DFT results

1. ScZrP2 in I41/amd, #141: PET-OMAD-S (machine-learned potential) formation energy -1.53 eV per atom